DFT results

Formula  Symmetry  Method  Result
CuTaO3  R-3c, #167  r2SCAN+U  highest vibration at Γ, without the longitudinal shift 879 cm⁻¹; share of the strongest infrared line in the strength of all 25 %; strength of the strongest infrared line 2147 km/mol per formula unit; strength per volume of all the infrared lines 156.97 km/mol per Å³; frequency of the strongest infrared line 308 cm⁻¹
CrRu  Pmma  r2SCAN  volume 13.2 Å³/atom